* SnSi7C8 in P3m1: GLLB-SC average electron effective mass 0.40 m_e
* TaScBa$_2$O$_6$ in Pmm2, -2% equibiaxial strain in (010): DFT-PBE average electron effective mass 0.44 m_e
* Ti$_2$Sc$_2$O$_7$ in C2/m, +1.5% equibiaxial strain in (010): DFT-PBEsol average electron effective mass 3.23 m_e
* Li2SO4 in Cmcm: revPBE average electron effective mass 0.67 m_e
* Al3BP2As2 in Pmm2: revPBE+D3 average electron effective mass 0.37 m_e
* tetragonal BaCaTi2O6 in P4mm, #99: DFT-PBE (remark: doubtful) average electron effective mass 0.71 m_e
* SiO$_2$ in P6$_2$22, (10$\bar{1}$0) in-plane biaxial strain of +1.6%, no out-of-plane cell relaxation: DFT-PBE average electron effective mass 0.51 m_e [lab value: SiO2 (amorphous): electron mass 0.5 m_e (film, tunnelling effective mass, thermally grown thin oxide, Fowler-Nordheim tunnelling)]
* GaAlAsP in Pmm2, -1.2% equibiaxial strain in (010): DFT-PBE average electron effective mass 0.38 m_e